the (11-20) AlInO3 surface (R3c, rhombohedral) (10.3-Å-thick slab) was studied in SOGGA, where its electron affinity equals 4.62 eV. Within HSE06, the (010) ordered In0.4Ga0.6As0.2Sb0.8 surface (Imm2, orthorhombic) (6.6-Å-thick slab) is found to have an electron affinity of 4.42 eV. the (11-20) Cu2BaSe2 surface (P-3m1, trigonal) (10.4-Å-thick slab) was studied in MS-B86bl, where its electron affinity equals 2.15 eV. A (110) thin film of SrSiAs2 (~10 Å thick, indexed on the ordered crystal's axes, outermost As replaced by P) was studied in r²SCAN, where its electron affinity equals 2.90 eV. Within r²SCAN, the (11-20) surface of InAl3P2Sb2 (R3m) (10.5 Å film) is found to have an electron affinity of 4.24 eV. the (010) Ga3P2As surface (Cc, monoclinic) (17.5-Å-thick slab) was studied in r²SCAN+D4, where its electron affinity equals 4.11 eV. the (010) α-Bi2Rh surface (6.8-Å-thick slab) was studied in HSE06, where its electron affinity equals 3.96 eV. Within HISS, the (101) ZrCu2F8 surface (I422, tetragonal) (9.4-Å-thick slab) is found to have an electron affinity of 5.29 eV. A two-dimensional crystal of Sn2CaO3 (Pnma, orthorhombic) (2 ML) was studied in HISS, where its electron affinity equals 2.80 eV. Within vdW-DF2, the (11-20) ScFrSe2 surface (P6_3/mmc, hexagonal) (6.0-Å-thick slab) is found to have an electron affinity of 2.93 eV. Within HSE06, Y_La in a sheet of LaFI2 (sublattice concentration 1/9) is found to have an electron affinity of 3.32 eV. Within LDA, a sheet of ZnB2C8N8 (P-3m1) (1 layer) is found to have an electron affinity of 4.80 eV. the (11-20) ordered In0.5Al0.5Sb surface (R3m, rhombohedral) (9.0-Å-thick slab) was studied in PBEsol+D3, where its electron affinity equals 3.80 eV. The (010) surface of Ag3AuS2 (Ibam) (12.7 Å film) was studied in HSE06, where its electron affinity equals 3.22 eV. the (001) ordered In0.5Al0.5Se surface (C2/c, monoclinic) (9.8-Å-thick slab) was studied in BLYP, where its electron affinity equals 3.16 eV. the (010) double perovskite NiMnIn2O6 surface (10.6-Å-thick slab) was studied in r²SCAN+rVV10, where its electron affinity equals 4.96 eV.